Computed values

With LDA on r²SCAN+rVV10 geometries, we obtain for a shorted capacitor of polar (Pca21) Hf0.5Zr0.5O2 (001) between Mo(110) electrodes (8 cation planes thick, ordered alloy, bcc Mo strained to fit the film, abrupt single-domain model, polarization counted from cubic fluorite, with 1/6 O removed for each outermost cation at its top interface, polarized toward the top interface) (remark: not checked against measurements) a shift of the top interface's electron barrier from the stoichiometric interface's of 0.13 eV.